First-principles data

crystal & symmetry & case & functional & remark & result & measured \\
\hline
Mo$_2$Co & No. 225 & - & PBEsol & - & V/N 15.2 Å³/atom & - \\
ScSi$_2$TaO$_8$ & No. 119 & - & MACE-MPA-0 (machine-learned potential) & - & lowest optical phonon frequency at Γ (imaginary shown as negative) 151.7 cm-1 & - \\
Mg3ZnO4 & P3m1 & +3% biaxial strain in the (11-20) plane, other dimensions held & PBEsol & - & mean nearest-neighbor separation 2.012 Å; minimum distance from O to its nearest neighbors 2.003 Å; distance from oxygen to the furthest atom in its first coordination sphere 2.037 Å & - \\
LiLaNi$_2$F$_8$ & No. 97 & - & PBE+U & - & formation energy from the elements -3.08 eV/atom & - \\
Hf2ZrGeSi2N8 & C2 & +2% uniaxial strain along [010], other dimensions held & HSE06@PBE & - & calculated VBM–CBM gap 3.02 eV & - \\
CuAu-ordered In$_{0.5}$Ga$_{0.5}$Sb & - & - & PET-MAD-S 1.6+D3(BJ) (machine-learned potential) & - & V/N 31.4 Å³/atom & - \\
MgZn5O6 & Cm & - & rigid-ion Morse (force field) & - & Voigt–Reuss–Hill shear modulus 37.53 GPa; Young's modulus (Voigt–Reuss–Hill average) 103.6 GPa & - \\
ordered Mg$_{0.5}$Zn$_{0.5}$Se & No. 156 & - & PBEsol & - & V/N 24.2 Å³/atom & - \\
PbNbCSn & No. 156 & - & PBE+SOC & - & average DOS within approximately ±0.2 eV of the Fermi level 0.621 states/eV per atom; avg. Fermi velocity v$_F$ 4.221 10⁵ m/s & - \\
Pb$_2$ZrSnO$_6$ & No. 107 & biaxially strained by -0.5% in the (001) plane & MACE-MPA-0 (machine-learned potential) & - & strain energy per atom 0.498 meV per atom; average in-plane stress (σ$_{xx}$ + σ$_{yy}$)/2 (tensile > 0) -1.078 GPa & - \\
Sc$_2$MgO$_4$ & No. 160 & - & SevenNet-l3i5 (machine-learned potential) & - & lowest optical phonon frequency at Γ (imaginary shown as negative) 98.81 cm-1 & - \\
ordered Sn$_{0.5}$Si$_{0.5}$O$_2$ & No. 5 & - & SevenNet-0 (machine-learned potential) & - & V/N 19.4 Å³/atom & - \\
Hf3ZrO8 & P1 & +0.5% biaxial strain in the (001) plane & PBEsol & - & strain energy per atom 0.634 meV per atom; average in-plane stress (σ$_{xx}$ + σ$_{yy}$)/2 (tensile > 0) 2.178 GPa & - \\
BaSrZr2O6 & Amm2 & +3.6% biaxial strain in the (001) plane, other dimensions held & r2SCAN & doubtful & hole effective mass m$_h$* harmonically averaged over directions 1.546 m0 & - \\
SrCoIn$_4$ & No. 51 & - & PBE & - & magnetic moment per atom 0.00 μB per atom & - \\
α-PbO2-type MgH$_2$ & - & - & PBE & - & calculated VBM–CBM gap 3.64 eV & - \\
Cr$_2$WMoN$_4$ & No. 156 & biaxially strained by -2.4% in the (0001) plane & PBEsol & doubtful & average DOS within approximately ±0.4 eV of the Fermi level 0.552 states/eV per atom; strain energy per atom 25.52 meV per atom; average in-plane stress (σ$_{xx}$ + σ$_{yy}$)/2 (tensile > 0) -19.64 GPa & - \\
KHg$_3$NiF$_9$ & No. 188 & - & PBE+U & - & largest atomic spin magnetic moment 1.840 Bohr magnetons & - \\
ZnS & No. 194 & - & MACE-MPA-0 (machine-learned potential) & - & K$_0$ 93 GPa & ZnS (phase not stated): bulk modulus = 77.1 GPa \\
NbBi & No. 109 & under biaxial strain of +1.6% in the (001) plane, other dimensions fixed & LDA & - & strain energy per atom 10.94 meV per atom; average in-plane stress (σ$_{xx}$ + σ$_{yy}$)/2 (tensile > 0) 4.707 GPa & - \\
TaNb3C4 & C2/m & - & PBEsol & - & ⟨d⟩ from the C site to its 6 NNs 2.224 Å & - \\
NaSb & No. 123 & biaxially strained by +1% in the (001) plane & PET-OMat-S (machine-learned potential) & - & strain energy per atom 1.016 meV per atom; average in-plane stress (σ$_{xx}$ + σ$_{yy}$)/2 (tensile > 0) 0.615 GPa & - \\
InGa$_2$Sb$_3$ & No. 119 & - & PBEsol & - & crystallographic density D$_x$ 5.619 g/cm^3; mean nearest-neighbor separation 2.685 Å; a-axis lattice constant 4.419 Å; c 18.75 Å; ⟨d⟩ from the Sb site to its 4 NNs 2.708 Å & - \\
CoAl & R-3m & +0.5% biaxial strain in the (0001) plane & PBE & - & avg. Fermi velocity v$_F$ 2.621 10⁵ m/s; near-E$_F$ spin polarization -43.74 %; largest atomic spin magnetic moment 1.417 Bohr magnetons; strain energy per atom 0.514 meV per atom; average in-plane stress (σ$_{xx}$ + σ$_{yy}$)/2 (tensile > 0) 1.358 GPa & - \\